Simulation summary

ordered InTe$_{0.5}$Se$_{0.5}$ [R3m, #160], As substitutional on Se, 1-in-7 replacement | r²SCAN+D3(BJ) | a 4.191 Å | length of lattice vector c 25.49 Å | mean dopant–neighbour distance over the 3 closest atoms 2.633 Å | ΔV$_{atom}$/V$_{atom}$ -1.385 %
TaMoSe$_{4}$ [P$\bar{3}$m1, #164], I substitutional on Se (site 2 of 4), 1-in-24 replacement | r²SCAN+D3(BJ) | a 3.385 Å | length of lattice vector c 26.04 Å | mean dopant–neighbour distance over the 3 closest atoms 2.812 Å | ΔV$_{atom}$/V$_{atom}$ 1.048 %